formula, system, method, remark, result
a free-standing (100) film of 2 cation layers cut from polar orthorhombic (Pca21) Hf0.5Zr0.5O2, "polar axis c, Hf and Zr in alternate planes, bare, faces named by its polarization as cut", r²SCAN+rVV10, "not checked against measurements; the film left that phase as it relaxed, and what it became depends on the search", average bond length of 2-fold coordinated O at the negative polar surface 2.01 Å; average Bader charge of 2-fold cation-coordinated oxygen at the negatively polarized surface -1.27 e; average bond length of 3-fold coordinated O at the negative polar surface 2.12 Å; average Bader charge of 3-fold cation-coordinated oxygen at the negatively polarized surface -1.32 e
free-standing (001) slab of polar orthorhombic (Pca21) ZrO₂ with 6 cation layers, "polar axis c, at +1.5% biaxial strain, with 1 × (OH⁻ added on the positive face and H⁺ added on the negative face) per 27 Å² cell", r²SCAN+rVV10, not checked against measurements, average bond length of 2-fold coordinated O at the negative polar surface 2.02 Å; average Bader charge of 2-fold cation-coordinated oxygen at the negatively polarized surface -1.24 e; average bond length of 3-fold coordinated O at the negative polar surface 2.19 Å; average Bader charge of 3-fold cation-coordinated oxygen at the negatively polarized surface -1.35 e; average bond length of 4-fold coordinated O at the negative polar surface 2.19 Å; average Bader charge of 4-fold cation-coordinated oxygen at the negatively polarized surface -1.34 e